At the r²SCAN level, the (001) surface of MoSn2O6 (P42/mnm) (4.9 Å film) shows a net moment of 0.19 μB/atom. At the HSE12 level, the (11-20) facet of CaYRh$_4$Sn$_2$ intermetallic (P-6m2) (4.4 Å thin film) shows a density of states within about 0.2 eV of the Fermi level of 0.444 states/eV per atom. At the r²SCAN level, a neutral Fe vacancy (site 2 of 3) in HfTaFe4 (P-3m1) (36-atom cell) shows a density of states within about 0.4 eV of the Fermi level of 0.677 states/eV per atom, a spin polarisation near the Fermi level of 12.41 %, a net spin moment of the cell of 43.77 μB and a largest spin moment on one atom of 2.678 μB. At the r²SCAN level, Ge substituting for Sn in Cu3Sn (P63/mmc) (1 in 6) shows a density of states within about 0.4 eV of the Fermi level of 0.266 states/eV per atom. According to GGA-PBEsol, tristrontium diarsenide (P-3m1) has a lattice constant a of 5.213 Å, a lattice constant c of 6.730 Å, a density of 4.327 g/cm³, a mean distance to the nearest neighbour of 3.135 Å and a shortest distance between two atoms of 3.084 Å. At the r²SCAN level, a neutral yttrium-site vacancy (VY) in SrCa$_2$YSe$_4$ (strontium calcium yttrium selenide) (P2/m) (32-atom supercell, elemental reference states) shows a defect formation energy of 1.12 eV. At the HSEsol+SOC level, a (11-20) surface slab of MgCuAs (magnesium copper arsenide) (ca. 8 Å thick, in the ordered crystal's own setting, outermost Mg sites occupied by Zn) shows a calculated band gap of 0.49 eV. According to GGA-PBEsol, the (001) facet of aragonite (calcium carbonate) (4.0 Å thin film) has a surface energy of 0.60 J/m2. In the lab, CaCO3 (R-3c) shows a surface energy of 0.23 J/m² (single crystal, solid-vapour).